monoclinic ZrO₂, Tc_Zr, charge -3, spin 1, about C1 symmetry, nucleus: Zr with 7 O at 2.05 to 2.29 Å, 3.19 Å from the atom with the most spin; PBEsol on HSE06 geometries (remark: hardly checked against measurements for such a metal; this charge is never the stable one; the ground state is unsure; the isotropic part lacks core polarization); b(⁹¹Zr) (axial hf coupling, A∥ = a + 2b) 0.39 MHz